compound, symmetry, functional, shear modulus G [GPa], elastic modulus [GPa], Poisson ratio (ν), crystal density [g/cc], bulk modulus [GPa], universal anisotropic index, measured
Cu₃RhLa₄, Pmm2, r²SCAN, 11.2, 31.4, 0.41, 7.12, 56.4, 0.75, -
AlAg₂SbSe₄, P1, r²SCAN+rVV10, 11.6, 31.6, 0.37, 5.56, 33.5, 2.9, -
PtHo₂, Pnma, r²SCAN, 25.9, 70.0, 0.35, 12, 78.0, 0.41, -
Nb₅Cr₃Se₂₀, Pm, r²SCAN+rVV10, 26.3, 64.8, 0.23, 5.93, 36.7, 1.3, -
Co₈Zr₃Mg, R3m, r²SCAN, 39.5, 109, 0.38, 7.77, 151, 2.2, -
Ga₅Ba, P6/mmm, r²SCAN, 10.9, 30.4, 0.39, 5.97, 45.2, 4.4, -
Al₂Au₄Ca₃, C2/m, r²SCAN, 23.4, 62.8, 0.34, 8.02, 64.1, 0.76, -
AuSe₂, P2₁/m, r²SCAN, 15.7, 40.1, 0.27, 8.18, 24.5, 3.4, -
TiFeLaCaO₆, Pc, r²SCAN+U, 93.4, 239, 0.28, 5.35, 183, 0.05, -
NZP-type CsZr₂P₃O₁₂, -, r²SCAN, 53.1, 138, 0.30, 3.70, 109, 1.1, "density 3.75 g/cm³ (single crystal, X-ray density, X-ray diffraction)"
Y₂CaTe₄, Imma, r²SCAN+rVV10, 25.1, 61.5, 0.23, 5.07, 37.5, 0.51, -
FeNi₂S₄, Fd-3m, r²SCAN, 37.6, 98.9, 0.31, 4.47, 88.7, 0.11, "density 4.725 g/cm³ (violarite, spinel type, 298 K, X-ray diffraction)"
vacancy-ordered double perovskite ZrRb₂Cl₆, Fm-3m, r²SCAN+rVV10, 9.6, 24.4, 0.28, 3.10, 18.1, 0.47, density 2.94 g/cm³ (298 K)
Au₃SiP₇, P2₁/m, r²SCAN, 53.3, 136, 0.28, 6.94, 101, 0.92, -
TiSbS₄, P2/m, r²SCAN+rVV10, 23.9, 58.9, 0.24, 3.80, 26.7, 5.5, -
SnPbTe₂, R-3m, r²SCAN+rVV10, 29.7, 73.2, 0.23, 7.32, 45.5, 2.4, -
RuAlSr₂O₆, Fm-3m, r²SCAN, 115, 287, 0.24, 5.82, 186, 0.04, -
Ir₂NbTaSr, I-4m2, r²SCAN, 58.5, 154, 0.32, 11.6, 139, 0.19, -
Sn₄AsSe₃, I4/mmm, r²SCAN+rVV10, 26.7, 69.6, 0.31, 6.32, 59.5, 2.1, -
Sc₄As₂PS, P2/m, r²SCAN, 68.3, 166, 0.22, 4.21, 97.7, 0.30, -
Sc2PtAuGa4, Amm2, r²SCAN, 61.7, 159, 0.28, 9.21, 122, 0.52, -
Zn₂Ni₉Mo, P4/mmm, r²SCAN, 99.2, 257, 0.30, 9.35, 211, 0.82, -
Nb2V3W, R-3m, r²SCAN, 76.1, 204, 0.34, 9.23, 215, 0.06, -
Ag₂AsTeS₄, P1, r²SCAN+rVV10, 8.5, 23.3, 0.36, 4.58, 26.8, 3.2, -
C₁₆H₆CuN₈, P-1, r²SCAN+rVV10, 6.4, 16.5, 0.29, 1.65, 12.7, 1.2, -
Zr₄SiC₂P, P-6m2, r²SCAN, 112, 275, 0.22, 5.79, 166, 0.08, -
Hf2PtCu3, P4mm, r²SCAN, 59.9, 160, 0.34, 13.2, 161, 1.7, -
Zn₅Pt₂Y, Immm, r²SCAN, 28.7, 78.7, 0.37, 9.76, 98.9, 1.0, -
CuHf₂LaP₄, Cmcm, r²SCAN, 61.9, 156, 0.26, 7.24, 110, 0.33, -
IrTi₂B₂, P4/mbm, r²SCAN, 195, 468, 0.20, 9.29, 259, 0.14, -
C12H8O3, P-1, r²SCAN+rVV10, 5.6, 14.8, 0.32, 1.56, 13.1, 10, -
ordered GeSe₀.₇₅S₀.₂₅, P-1, r²SCAN+rVV10, 20.9, 50.6, 0.21, 5.04, 25.8, 1.6, -